Crystal, Case, Method, Remark, Mean ICOHP of the intact back bonds to F before the modification (lifted surface Zr bonded to 2 F of the added atoms) [eV], Mean ICOHP of the intact back bonds to F after the modification (lifted surface Zr bonded to 2 F of the added atoms) [eV]
"a rearranged form of fluorinated monoclinic ZrO2(-111), with F, after replacing 4.5 O per nm² by 2 F each", 1.33 nm² cell, r2SCAN+rVV10, "a rebuilt layer, which a real surface needn't reach; from a provisional projection", -3.48, -3.39